Calculated properties

Crystal	Space group	Functional	Result
SrCe<sub>2</sub>Se<sub>4</sub>	I-42d	r2SCAN+rVV10	volume 26.5 Å³/atom
Na<sub>2</sub>NpPuN<sub>4</sub>	P2/m	r2SCAN meta-GGA	incompressibility 96 GPa
Sc<sub>4</sub>Zr<sub>2</sub>Sn<sub>3</sub>C<sub>3</sub>	C2/c	r2SCAN meta-GGA	volume 18.2 Å³/atom
SrCaCuS<sub>3</sub>	Cmcm	r2SCAN meta-GGA	PDOS(E<sub>F</sub>) of strontium 4d orbitals per eV per atom of Sr 0.055; PDOS(E<sub>F</sub>) of calcium 3d orbitals per eV per atom of Ca 0.063; PDOS(E<sub>F</sub>) of copper 3d orbitals per eV per atom of Cu 0.69; PDOS(E<sub>F</sub>) of sulfur 3p orbitals per eV per atom of S 0.48
Gd5Y11O24	P1	r2SCAN meta-GGA	saturation magnetization 0.13 T
Ru<sub>2</sub>Pt	P-3m1	r2SCAN meta-GGA	density of states at the Fermi level with spin-orbit coupling 0.97 per eV per atom; binding energy per atom relative to free atoms (SOC included) 5.76 eV atom⁻¹
C22H44N2O4	P-1	r2SCAN+rVV10	N 2p electron count per atom (filled states) 3.8; occupied N 2p band centre relative to the VBM -4.65 eV
Mg<sub>3</sub>Ni<sub>3</sub>PdO<sub>8</sub>	R-3m	r2SCAN+U	K/G 1.67; compressional wave velocity 7.36 km/s; v<sub>t</sub> 4.24 km/s; average elastic wave velocity v<sub>m</sub> 4.71 km/s; Debye temp. 653 K; κ<sub>L</sub>,min 1.9 W/m-K
InTiF4	C2/c	r2SCAN+U	mean Bader effective charge Q<sub>B</sub> of In 0.94 e; mean Bader effective charge Q<sub>B</sub> of Ti 2.22 e; mean Bader effective charge Q<sub>B</sub> of F -0.79 e
LiPtBr<sub>4</sub>	P2<sub>1</sub>/c	r2SCAN+rVV10	volume 24.9 Å³/atom
Sc<sub>4</sub>C<sub>2</sub>Bi	R-3m	r2SCAN meta-GGA	mean Bader effective charge Q<sub>B</sub> of Sc 1.39 e; mean Bader effective charge Q<sub>B</sub> of C -2.32 e; mean Bader effective charge Q<sub>B</sub> of Bi -0.90 e
Ba<sub>2</sub>FeInO<sub>5</sub>	Cmc2<sub>1</sub>	r2SCAN meta-GGA	magnetic ordering temperature in the mean-field approximation 465 K; asymptotic Curie temperature -451 K; energy width of the spin-wave spectrum 50 meV; maximum magnon velocity v<sub>max</sub> 26 km/s
Sc2Hf3Co2	C2/m	r2SCAN meta-GGA	ρ × λ (worst axis) 81.1 ×10⁻¹⁶ Ω m²
La<sub>3</sub>Zn<sub>4</sub>Ge<sub>4</sub>	C2/m	r2SCAN meta-GGA	shortest Zn–Ge distance 2.46 angstrom; shortest La–Zn distance 3.13 angstrom; shortest La–Ge distance 3.14 angstrom
wurtzite-stannite Cu<sub>2</sub>MnSiSe<sub>4</sub>	-	r2SCAN meta-GGA	Cu-site V<sub>zz</sub> -1.49 ×10²¹ V/m²; EFG asymmetry parameter η at the Cu site 0.83; magnitude of the Cu quadrupole coupling constant 7.91 MHz; Cu NQR frequency ν<sub>NQR</sub> (highest line) 4.39 MHz; Mn-site V<sub>zz</sub> 1.60 ×10²¹ V/m²; EFG asymmetry parameter η at the Mn site 0.06
Sc<sub>6</sub>AsP<sub>3</sub>S<sub>2</sub>	C2/m	r2SCAN meta-GGA	shear modulus 71.0 GPa; elastic modulus (E) 173 GPa; Poisson coefficient 0.22; mass density 3.70 g/cm³; inverse volume compressibility 101 GPa; universal anisotropy index A^U 0.30
Sc<sub>3</sub>AgGa<sub>3</sub>	C2/m	r2SCAN meta-GGA	Ga 4p electron count per atom (filled states) 2.7; mean energy of the filled gallium 4p states measured from the Fermi level -2.31 eV
LiMo3O4(PO4)3	P-1	r2SCAN+U	elastic stiffness constant C<sub>24</sub> 14.9 GPa; elastic stiffness constant C<sub>25</sub> 5.2 GPa; elastic stiffness constant C<sub>26</sub> -1.8 GPa; elastic stiffness constant C<sub>34</sub> 3.1 GPa; elastic stiffness constant C<sub>35</sub> 10.7 GPa; elastic stiffness constant C<sub>36</sub> 0.6 GPa
Hf<sub>4</sub>NiRu<sub>3</sub>	Pmmm	r2SCAN meta-GGA	volume 16.7 Å³/atom
Cr23C6-type Hf<sub>3</sub>Ni<sub>20</sub>B<sub>6</sub>	-	r2SCAN meta-GGA	unscreened Drude plasma energy 2.64 eV; −Re(ε)/Im(ε) at a wavelength of 633 nm 0.13; solar-weighted absorptance of an optically thick sample 43 %; daylight transmittance of a 10 nm film 22 %; average interband ε₂ between 800 and 2500 nm 40
Lu<sub>3</sub>Pt<sub>4</sub>	R-3	r2SCAN meta-GGA	shortest Lu–Pt distance 2.80 angstrom; shortest Pt–Pt distance 2.82 angstrom
UI3Br	Cmcm	HSE06 hybrid DFT	theoretical E<sub>gap</sub> 2.49 eV
Cs<sub>3</sub>Rb<sub>2</sub>TlBr<sub>6</sub>	C2/m	HSE06 hybrid DFT	theoretical E<sub>gap</sub> 4.66 eV
Mg<sub>4</sub>PtSn	C2/c	r2SCAN meta-GGA	lightness in the CIE L*a*b* color space 84; a* coordinate in CIELAB color space 2; yellowness (b*) -1; C* 2
Hf<sub>6</sub>In<sub>2</sub>N	Fm-3m	r2SCAN meta-GGA	ΔE<sub>f</sub> -0.55 eV atom⁻¹
HfNi<sub>2</sub>P<sub>2</sub>	P-3m1	r2SCAN meta-GGA	PDOS(E<sub>F</sub>) of hafnium 5d orbitals per eV per atom of Hf 0.47; PDOS(E<sub>F</sub>) of nickel 3d orbitals per eV per atom of Ni 0.62; PDOS(E<sub>F</sub>) of phosphorus 3p orbitals per eV per atom of P 0.32
C<sub>18</sub>H<sub>18</sub>BNO	P-1	r2SCAN+rVV10	ΔE<sub>hull</sub> 253 meV per atom; cohesive energy (E<sub>coh</sub>) 5.04 eV atom⁻¹; mass density 1.35 g/cm³
Fe2Rh5Pt	I4/mmm	r2SCAN meta-GGA	shear modulus 126 GPa; elastic modulus (E) 324 GPa; Poisson coefficient 0.28; mass density 12.5 g/cm³; inverse volume compressibility 248 GPa; universal anisotropy index A^U 0.65
Na<sub>3</sub>Ca<sub>2</sub>PaO<sub>6</sub>	C2/m	r2SCAN meta-GGA	Ca-site V<sub>zz</sub> 2.36 ×10²¹ V/m²; EFG asymmetry parameter η at the Ca site 0.07; magnitude of the Ca quadrupole coupling constant 2.33 MHz; Ca NQR frequency ν<sub>NQR</sub> (highest line) 0.499 MHz; Pa-site V<sub>zz</sub> 29.8 ×10²¹ V/m²; EFG asymmetry parameter η at the Pa site 0.11
Ba<sub>2</sub>Co<sub>3</sub>N<sub>2</sub>	Cmce	r2SCAN meta-GGA	mean Bader effective charge Q<sub>B</sub> of Ba 1.23 e; mean Bader effective charge Q<sub>B</sub> of Co 0.19 e; mean Bader effective charge Q<sub>B</sub> of N -1.51 e
Y2Rh5B2Sb	P4/mbm	r2SCAN meta-GGA	shortest Rh–B distance 2.27 angstrom; shortest Y–B distance 2.75 angstrom; shortest Rh–Sb distance 2.78 angstrom
Pu2C3-type thorium sesquicarbide	-	r2SCAN meta-GGA	incompressibility 151 GPa